hybrid DFT (HSE06) run on (001) GaP surface (space group P4_2/mnm), 7.7 Å film finished: calculated electronic band gap = 2.23 eV [experiment: bulk GaP (F-43m): band gap 2.26 eV (approximate)]
hybrid DFT (HSE06) run on (10-10) V3W3Ge2 surface (space group R32), 5.9 Å film finished: calculated electronic band gap = 0.00 eV
DFT (r2SCAN) run on TaPt2, (001) film, about 10 Å thick, with Ag for the outermost Pt finished: calculated electronic band gap = 0.00 eV
HSE06+D3(BJ) run on Zr2VTe6 (space group C2/m) finished: calculated electronic band gap = 0.00 eV